## a-Zn2SiO4, reaction Si-O + NH3 → Si-NH2 + H-O of one molecule with one Si-O bond, at one typical 1.64 Å bond of the attacked SiO4 unit, leaving O shared by 1 Si and 2 Zn, its other bonds at 121° and 125° to this one
PBE0-D3(BJ) on r²SCAN+rVV10 geometries results
remark: a learned potential made the glass; the highest of 2 saddles; a higher saddle may lie on the way
calculated gamma-point energy gap of the simulation cell at the TS geometry: 5.05 eV

## hexagonal pentatitanium trisilicide (Ti5Si3) (P63/mcm, No. 193), one F atom captured by the Si monovacancy, F neighboring 3 Ti, incl. Si vacancy formation, μ_F from F2(g), μ_Si from pure Si
PBEsol on rescaled r²SCAN geometries results
remark: not checked against measurements
E_sol (no ZPE): 0.04 eV
dissolution energy with r2SCAN zero-point correction: 0.06 eV

## amorphous In-Ga-Zn oxide (In:Ga:Zn = 5:1:3), O atom (neighbours Ga at 1.81 Å (which has 4 O), In at 2.10 Å (6 O), In at 2.27 Å (5 O); 3.37 Å from the defect) at an O vacancy (charge 0; the missing O was bonded to 4 In; nearest metals In at 1.8 Å, In at 1.9 Å, In at 1.9 Å, In at 3.6 Å and In at 3.7 Å), 1 eV broadening, energy scale calibrated to ZnO's measured peak
r²SCAN with a full core hole results
remark: not checked against measurements; a learned potential made the glass
absolute height of the 1st of 2 peaks in the oxygen K-edge absorption spectrum: 0.91 Mb
X-ray absorption cross-section σ at the 2nd of 2 O K-edge peaks: 0.85 Mb

## Si(001)/Si4O5N2 interface, Si dangling bond (backed by three Si, a model of the Pb1 centre) with added Br near the interface, 1.1 Å deep in Si, measured from interface 2
r2SCAN meta-GGA results
remark: one site in one model; the site was built around H, so may be tight; a lower structure may be missing; not checked against measurements
energy required to remove the Br atom to a free neutral atom at fixed defect charge 0: 1.60 eV
binding energy referenced to a single Br atom in vacuum (p-type limit with E_F at the Si VBM, positive for exothermic binding): 1.60 eV
binding energy E_b with respect to a free Br atom (E_F at Si mid-gap, E_b > 0 if bound): 1.60 eV
binding energy relative to an isolated Br atom with the Fermi level at the Si conduction band minimum (positive = bound): 1.60 eV

## interstitial H in amorphous In-Si-O with an In/Si atomic ratio of 5/1
DD-PBE0 results
remark: a learned potential made the glass; not checked against measurements; in r2SCAN it would probably ionise first at some sites
SD over sites of the lowest one-hop barrier, H moving among the metal atoms, q = -1: 0.23 eV

## Al0.75Sc0.25N with dual cation substitution by Mg (4.17%) and Si (4.17%) in the layered-hexagonal (h-BN-type) phase, layers held planar, zero stress, one Al32Sc12Si2Mg2N48 special quasirandom structure (SQS)
HSE06 on r²SCAN+rVV10 geometries results
remark: not checked against measurements
valence-band-edge shift from the wurtzite phase, referenced to the anions: 1.10 eV
conduction band minimum relative to that of the wurtzite phase, anion-aligned: -0.17 eV

## PbZr0.5Ti0.5O3(001) thin-film capacitor (polar tetragonal P4mm phase) with Co-terminated CoAl(001) electrodes at zero bias (short circuit), 16 cation planes thick, ending in (Zr,Ti)O2 below and PbO above, ordered alloy, CsCl-type CoAl strained to fit the film, abrupt single-domain model, polarized toward the top interface
r²SCAN+rVV10 results
remark: the same calculation in HSE06 missed its lab check; sensitive to spin
electron SBH at the interface on the tail side of the polarization vector: 1.42 eV
φ_Bn at the interface where P points from the film into the electrode: 0.40 eV
p-type Schottky barrier with polarisation pointing away from the interface: 1.39 eV
p-type SBH (polarization into the interface): 2.42 eV

## the reaction Al(CH3)F* → Al(CH3)* + F* on Al/Rh-terminated RhAl(110) precovered with 6.9 Al(CH3) per nm², 1.01 nm² cell
harmonic transition-state theory on optB88-vdW//rev-vdW-DF2 results
remark: the same calculation in rev-vdW-DF2 missed its lab check on clean surfaces' barriers; the surface itself rearranges; the layer rearranges into a higher form than its reference, and a lower one may exist; the saddle has no imaginary mode on a rigid slab
common logarithm of the rate constant of the back reaction in s⁻¹ per site, at 300 °C and unit coverages: 2.0

## reaction Ru(CH2CHCH2)2(cod)* → Ru(CH2CHCH2)(CH2CHCH)(cod)* + H* on Ru(0001) precovered with 7.5 NH per nm², 1.59 nm² cell, cod: 1,5-cyclooctadiene
rev-vdW-DF2 results
remark: this method missed its lab check on clean surfaces' barriers; the layer has a lower arrangement that the search missed; it binds differently on the clean surface
transition-state energy relative to that on the clean surface, both referenced to the gas phase: 0.65 eV

## ferroelectric orthorhombic hafnium oxide, W dopant on a Hf site, total magnetization (μB): 2 for q = -2, 1 for q = -3
HISS results
remark: one charge is never the lowest (negative U); such values missed their lab check
spectral width of the emission at T = 0 K (h⁺ capture, initial q = -3): 0.43 eV

## ZrSi2 (Cmcm), free-standing 0.73 nm thick (001) film, 4 atomic layers, 300 K, current along [100]
r2SCAN meta-GGA results
remark: not checked against measurements
Sharvin conductance per width G_Sh/W at a Fermi-level offset of -0.2 eV: 4.69 G₀/nm
Sharvin conductance per width G_Sh/W at a Fermi-level offset of -0.1 eV: 4.39 G₀/nm
Sharvin conductance per width G_Sh/W at a Fermi-level offset of +0.1 eV: 3.55 G₀/nm
Sharvin conductance per width G_Sh/W at a Fermi-level offset of +0.2 eV: 3.55 G₀/nm

## OH on clean Cu(110), undissociated, 0.93 molecules/nm²
rev-vdW-DF2 results
remark: the same calculation in r2SCAN+rVV10 missed its lab check
adsorption energy (negative if bound): -3.45 eV

## transition state of the gas-phase addition MoO2Br2 + SiH3N(CH3)2 → MoO(N(CH3)2)(SiH3O)Br2, on the S = 0 spin surface
ωB97X-D3(BJ) results
magnitude of the imaginary vibrational frequency: 182 cm^-1
Hirshfeld fragment charge (first reactant): -0.02 e

## a-Nb2O5, reaction Nb-O + H2 → Nb-H + H-O of one molecule with one Nb-O bond, for one representative 1.86 Å Nb–O bond, attacked Nb coordinated by 6 O, leaving O by 2 Nb, Nb–O–Nb angle 145°
r²SCAN+rVV10 results
remark: not checked against measurements; a learned potential made the glass; the search is unsure in glasses with a metal
pre-reactive complex energy relative to the separated reactants (free molecule and empty glass): 0.08 eV

## the reaction cyclo[CH(SiI3)CHCHCHCH]* → (Cp)* + SiI3* on Si-terminated hexagonal MoSi2(10-11)
rev-vdW-DF2 results
Si-C separation at the saddle point for the dissociating bond: 2.71 Å
magnitude of the TS imaginary frequency with the slab atoms held fixed: 62 cm^-1
Q_ads^TS (Bader, net): -1.12 e
zero-point vibrational energy correction to the forward reaction barrier: -0.05 eV

## encounter complex for gas-phase formation of Ti(N(CH3)2)Cl3 and SiH3CH3 from Ti(CH3)Cl3 and SiH3N(CH3)2 by ligand exchange, S = 0
PW6B95-D3(BJ)//ωB97X-D3(BJ) results
remark: not checked against measurements
enthalpy relative to the separated reactants at 298 K: -37.7 kJ/mol